First-principles data

| Crystal | Symmetry | System | Functional | Remark | Result |
|---|---|---|---|---|---|
| FeSeS | Pmn21 | +0.75% shear strain between [010] and [001] | PET-OMat-S (machine-learned potential) | - | E_strained − E_unstrained 0.341 meV/atom; tangential stress 0.926 GPa |
| Li2CdI4 | P-42m | -1.2% biaxial strain in the (001) plane | r²SCAN | - | E_strained − E_unstrained 0.377 meV/atom; mean in-plane stress (negative in compression) -0.140 GPa |
| Ga₆AlAsSb₆ | Imm2 | uniaxial [100] strain of +1%, laterally clamped | r²SCAN | - | E_strained − E_unstrained 0.950 meV/atom; tension-positive uniaxial stress 1.077 GPa |
| Au₂Ga₂Te₃Se | C2 | (001) in-plane biaxial strain of -3.6%, no out-of-plane cell relaxation | r²SCAN | - | E_strained − E_unstrained 30.97 meV/atom; mean in-plane stress (negative in compression) -5.202 GPa |
| Nb₂O₂IBr₃ | P1 | +2% axial strain in the [010] direction | r2SCAN+D3(BJ) | - | E_strained − E_unstrained 2.913 meV/atom; tension-positive uniaxial stress 1.934 GPa |
| ZnV2O6 | C2 | +1.8% shear strain between [010] and [001] | PBEsol | - | E_strained − E_unstrained 0.421 meV/atom; tangential stress 0.562 GPa |
| CdHgZn₂Se₄ | Cm | +1% axial strain in the [100] direction | r²SCAN | - | E_strained − E_unstrained 0.463 meV/atom; tension-positive uniaxial stress 0.572 GPa |
| InSbSe₃ | Cmc2₁ | -1.5% axial strain in the [100] direction | rVV10 | - | E_strained − E_unstrained 1.233 meV/atom; tension-positive uniaxial stress -0.957 GPa |
| In2GaAlSe4 | C2 | +4.5% biaxial strain in the (001) plane | r²SCAN | - | E_strained − E_unstrained 2.251 meV/atom |
| alpha-copper indium diselenide | - | -0.8% axial strain in the [110] direction | r²SCAN | - | E_strained − E_unstrained 0.315 meV/atom; tension-positive uniaxial stress -0.520 GPa |
| Ca3Al2As4 | C2/c | +2.4% biaxial strain in the (010) plane | r²SCAN | - | E_strained − E_unstrained 8.864 meV/atom; mean in-plane stress (negative in compression) 2.228 GPa |
| In2PbGeTe2 | Cm | +2% biaxial strain in the (001) plane | r2SCAN+rVV10 | - | E_strained − E_unstrained 6.217 meV/atom; mean in-plane stress (negative in compression) 1.406 GPa |
| zinc telluride (ZnTe) | F4̄3m | +1.2% axial strain in the [110] direction | SG4 | - | E_strained − E_unstrained 0.726 meV/atom; tension-positive uniaxial stress 0.746 GPa |
| Au₄AgIn | C2/m | -0.8% axial strain in the [001] direction | PET-OMAD-S (machine-learned potential) | - | E_strained − E_unstrained 0.201 meV/atom; tension-positive uniaxial stress -0.486 GPa |
| zircon-type hafnium silicate | - | +2% (110) biaxial strain | SevenNet-l3i5 (machine-learned potential) | - | E_strained − E_unstrained 8.445 meV/atom; mean in-plane stress (negative in compression) 6.122 GPa |
| h-boron nitride | P6₃/mmc | +1.2% (0001) biaxial strain | GFN1-xTB (tight binding) | - | E_strained − E_unstrained 8.632 meV/atom; mean in-plane stress (negative in compression) 12.04 GPa |
| BaSrCa₂O₂Te₂ | P3m1 | +2.4% (0001) biaxial strain | r2SCAN+D4 | - | E_strained − E_unstrained 5.460 meV/atom; mean in-plane stress (negative in compression) 1.195 GPa |
| 3C-silicon carbide | - | (110) in-plane biaxial strain of +1.5%, no out-of-plane cell relaxation | AM05 | - | E_strained − E_unstrained 8.151 meV/atom; mean in-plane stress (negative in compression) 8.266 GPa |
| BiNbO4 | Cmc21 | +2% biaxial strain in the (001) plane | r²SCAN | - | E_strained − E_unstrained 8.664 meV/atom; mean in-plane stress (negative in compression) 4.927 GPa |
| NaLiBe2Sb2 | P-3m1 | +1.2% uniaxial strain along [11-20] | AM05 | - | E_strained − E_unstrained 0.787 meV/atom; tension-positive uniaxial stress 1.165 GPa |
| In₄Al₂P₃Sb₃ | P3m1 | +0.8% axial strain in the [112̄0] direction | r²SCAN | - | E_strained − E_unstrained 0.318 meV/atom; tension-positive uniaxial stress 0.549 GPa |
| MgHfN₂ | I4₁/amd | +2.4% axial strain in the [100] direction | PET-OMat-S (machine-learned potential) | - | E_strained − E_unstrained 6.551 meV/atom; tension-positive uniaxial stress 7.508 GPa |
| 9R-barium metasilicate | - | +1.2% (112̄0) biaxial strain | PBEsol | - | E_strained − E_unstrained 3.535 meV/atom; mean in-plane stress (negative in compression) 3.955 GPa |
| SrZn₂F₆ | P3̄1m | uniaxial [11̄00] strain of +2%, laterally clamped | PBEsol | - | E_strained − E_unstrained 1.946 meV/atom; tension-positive uniaxial stress 2.187 GPa |
| indium monoselenide (InSe) | C2/m | -4.5% axial strain in the [001] direction | r2SCAN+D3(BJ) | doubtful: it relaxed to a cell whose proportions differ from the given one's by over 8% | E_strained − E_unstrained 1.863 meV/atom; tension-positive uniaxial stress -0.501 GPa |
| Al₂BAs₃ | I4̄m2 | -1.5% (001) biaxial strain | r²SCAN | - | E_strained − E_unstrained 4.426 meV/atom; mean in-plane stress (negative in compression) -2.442 GPa |
| Zn₆S₂TeSe₃ | P1 | +1.5% axial strain in the [001] direction | MACE-MPA-0 (machine-learned potential) | - | E_strained − E_unstrained 1.167 meV/atom; tension-positive uniaxial stress 1.075 GPa |
| lithium niobite (LiNbO₂) | - | -2% (101̄0) biaxial strain | PET-OMat-S+D3(BJ) (machine-learned potential) | - | E_strained − E_unstrained 9.131 meV/atom; mean in-plane stress (negative in compression) -7.814 GPa |
| La₄Cu₃Ge | Pmm2 | +2.4% (001) biaxial strain | PET-MAD-S 1.6 (machine-learned potential) | - | E_strained − E_unstrained 6.590 meV/atom; mean in-plane stress (negative in compression) 1.819 GPa |
| MgZn7O8 | P3m1 | -3% biaxial strain in the (0001) plane | rigid-ion Morse (force field) | - | E_strained − E_unstrained 13.33 meV/atom; mean in-plane stress (negative in compression) -6.384 GPa |
| InGa₅P₃Sb₃ | P3m1 | (112̄0) in-plane biaxial strain of -3%, no out-of-plane cell relaxation | PBEsol | - | E_strained − E_unstrained 20.41 meV/atom; mean in-plane stress (negative in compression) -4.667 GPa |
| SnGe₅ | Imm2 | +4.5% (010) biaxial strain | HSE06 | - | E_strained − E_unstrained 43.36 meV/atom; mean in-plane stress (negative in compression) 5.755 GPa |